HISS run on MnFe7 (I4/mmm) finished: DOS within ~0.2 eV of E_F = 0.249 states/eV per atom, spin polarisation of the electronic states near the Fermi level = -24.01 %, largest atomic spin magnetic moment = 3.785 μB
BEEF-vdW run on Sr4In2Ga, (10-11) film, about 14 Å thick (on the ordered crystal's own axes), with La for the outermost Sr finished: DOS within ~0.2 eV of E_F = 0.928 states/eV per atom
PBEsol+SOC run on MoCo2 (Cmcm) finished: DOS within ~0.2 eV of E_F = 1.135 states/eV per atom
optB88-vdW run on Ta8Ni(110) surface (I4/mmm), 6.7 Å thick layer finished: DOS within ~0.2 eV of E_F = 1.218 states/eV per atom
HISS run on Mn2AsSb (P-6m2) finished: DOS within ~0.2 eV of E_F = 0.203 states/eV per atom, spin polarisation of the electronic states near the Fermi level = 83.98 %, largest atomic spin magnetic moment = 4.338 μB
HSE06 run on Mg3Ru(100) surface (I4/mmm), 10.2 Å thick layer (remark: doubtful: the cell's symmetry or starting geometry may have kept it from a lower structure) finished: DOS within ~0.2 eV of E_F = 0.525 states/eV per atom
r2SCAN run on Ti3SiC(001) surface (Pnma), 5.9 Å thick layer finished: DOS within ~0.2 eV of E_F = 0.961 states/eV per atom
LDA run on MgAgCuIn (F-43m) finished: DOS within ~0.2 eV of E_F = 0.210 states/eV per atom, mean Fermi velocity ⟨v_F⟩ = 13.59 10⁵ m/s
r2SCAN run on CaAuAs(11-20) surface (P-6m2), 15.2 Å thick layer finished: DOS within ~0.2 eV of E_F = 0.234 states/eV per atom
r2SCAN+SOC run on IrRhGe4 (I41/amd), (110) surface, 4.2 Å film finished: DOS within ~0.2 eV of E_F = 0.449 states/eV per atom
LDA run on ScSbSe, thin film exposing the (110) face, thickness: approx. 11 Å, indexing: ordered cell, substitution: In for outermost Sc finished: DOS within ~0.2 eV of E_F = 0.477 states/eV per atom
HSE06 run on ScNiGa2(010) surface (Cmcm), 9.5 Å thick layer finished: DOS within ~0.2 eV of E_F = 0.432 states/eV per atom
HSE06 run on Ta3WRu2, (101) film, about 9 Å thick ({310} on the underlying cubic axes), with Pt for the outermost Ru finished: DOS within ~0.2 eV of E_F = 0.553 states/eV per atom
PBEsol run on MgPd5Al4 (P4/mmm) finished: DOS within ~0.2 eV of E_F = 0.354 states/eV per atom, G_VRH = 48.81 GPa, E_Hill = 131.8 GPa, single-crystal elastic constant C11 = 176.9 GPa, single-crystal elastic constant C12 = 135.7 GPa, single-crystal elastic constant C13 = 130.8 GPa
PBEsol run on CaPd2GaGe(100) surface (P4/nmm), 4.2 Å thick layer finished: DOS within ~0.2 eV of E_F = 0.586 states/eV per atom
PBEsol run on InAl8(100) surface (I4/mmm), 17.6 Å thick layer finished: DOS within ~0.2 eV of E_F = 0.418 states/eV per atom